Simulation summary

1. monoclinic ZrO₂, manganese atom occupying a zirconium lattice site (MnZr), charge +1, spin 2, about C1 symmetry, nucleus: Zr with 7 O at 2.04 to 2.28 Å, 3.14 Å from the atom with the most spin: PBEsol on HSE06 geometries (remark: hardly checked against measurements for such a metal; the isotropic part is numerically unsure by about 3 MHz; the isotropic part lacks core polarization) a_iso(⁹¹Zr) -3.98 MHz